Q: What does r2SCAN on HSE06 geometries give for a substitutional Mo impurity at the Sn site in rutile SnO₂ (charge 0, spin 1, about C2h symmetry, nucleus: Sn with 6 O at 2.06 to 2.08 Å, 3.2 Å from the atom with the most spin, mean of 2 alike) (remark: the isotropic part lacks core polarization)?
A: The a_iso(¹¹⁹Sn) is -491 MHz and the anisotropic part (A∥ − a)/2 of the ¹¹⁹Sn hyperfine interaction is -4.59 MHz.

Task: estimate the HSE06 result for a Sn–O defect pair (Sn_Ga–Oᵢ) in beta-Ga₂O₃ (C2/m, #12) (charge 0, spin 1/2, on the Ga site with 6 O at a mean 2.00 Å, about C1 symmetry, nucleus: Sn with 7 O at 2.04 to 2.20 Å, part of the defect, 2.2 Å from the atom with the most spin) (remark: this charge is never the stable one; the isotropic part lacks core polarization).
Answer: a_iso(¹¹⁹Sn) 380 MHz and anisotropic part (A∥ − a)/2 of the ¹¹⁹Sn hyperfine interaction 12.6 MHz

Task: estimate the DD-PBE0 on HSE06 geometries result for a substitutional Sn impurity at the Hf site in hafnon (HfSiO₄) (charge +1, spin 1/2, about C1 symmetry, nucleus: Sn with 7 O at 2.04 to 2.22 Å, part of the defect, 2.81 Å from the atom with the most spin) (remark: the isotropic part lacks core polarization).
Answer: a_iso(¹¹⁹Sn) 43.5 MHz and anisotropic part (A∥ − a)/2 of the ¹¹⁹Sn hyperfine interaction 2.86 MHz

Q: What does PBEsol on HSE06 geometries give for a Sn–H defect pair (Sn_Ge–Hᵢ) in Ge (at the measured lattice, charge 0, spin 1/2, about C3v symmetry, nucleus: Sn with 4 Ge at 2.60 to 2.84 Å, part of the defect and with the most spin) (remark: this charge is never the stable one; not a gapped ground state in this method; sensitive to the k-mesh; rough, as it's sensitive to the k-mesh; the isotropic part lacks core polarization)?
A: The a_iso(¹¹⁹Sn) is -701 MHz and the anisotropic part (A∥ − a)/2 of the ¹¹⁹Sn hyperfine interaction is -67.2 MHz.